With MS2, we obtain for hexagonal ordered Si0.5Sn0.5 (space group P63mc) an electron effective mass of 0.14 m_e. Calculations on cubic Laves phase LuCo2 (space group Fd-3m) with PBE yield a density of 10.97 g/cm³, a mean distance to the nearest neighbour of 2.646 Å, a lattice constant a of 7.078 Å and a mean distance from the Lu site to its 16 nearest neighbours of 2.967 Å. In experiments on it, a = 7.123 Å (C15 Cu2Mg type). With PBEsol, we obtain for monoclinic VNbO4 (space group Pc) ((001)-plane biaxial strain: +0.8%) a volume of 10.9 Å³/atom. Calculations on tetragonal Li2TaVO6 (space group P4/m) with MS2 yield a volume of 10.4 Å³/atom.